Calculated properties

Crystal	Symmetry	System	Method	Strain-induced change in total energy [meV atom⁻¹]	Mean in-plane stress (negative in compression) [GPa]
YSc4N5	C2/m	+2% biaxial strain in the (001) plane	GGA-PBEsol	12.06	8.120
CsTlP2S6	Imm2	+1.2% biaxial strain in the (100) plane	GGA-PBEsol	0.530	0.324
ordered Ta1.5Nb0.5O5	Pm	+2% biaxial strain in the (001) plane	SevenNet-l3i5 (machine-learned potential)	8.629	4.598
cubic indium phosphide	F-43m	-3% biaxial strain in the (001) plane	GFN1-xTB (tight binding)	12.14	-2.471